1. LaSb<sub>3</sub>Te<sub>6</sub> in R3m: HSE06 with spin-orbit coupling HSE06 conduction-band-edge Rashba constant 4.06 eV Å, HSE06 overall share of conduction-band-edge spins along a single axis 50 %, HSE06+SOC band gap indirectness (E<sub>dir</sub> − E<sub>g</sub>) 0.00 eV, overall uniaxial spin fraction at the valence band maximum in HSE06 50 %, valley splitting at the valence band maximum (HSE06) 0.000 meV